{"compound": "SiOCH, modeled as methylated amorphous SiO2 with 2.8 Si-CH3 and 1.4 OH per nm²", "system": "reaction [C5H15N2Si]* + Ru(tmm)(CO)3 → [C5H15N2Si]Ru(tmm)(CO)2* + CO (Ru(tmm)(CO)3 = tricarbonyl(trimethylenemethane)ruthenium) at a full inhibitor layer of tris(dimethylamino)(methyl)silane (bound by SiMe(NMe2)3 + H* → SiC5H15N2* + C2H7N; 0.7 per nm²), cell footprint 1.45 nm², gas pressure set to 10 Pa", "method": "transition-state theory on rev-vdW-DF2//r2SCAN+rVV10", "remark": "not checked against measurements; an unconfirmed saddle; one patch of a glass that a learned potential made; the slab may have a lower form; with estimated vibrations", "log10 of the rate constant of the reaction from the adsorbed state in s⁻¹ (250 °C)": -6.0}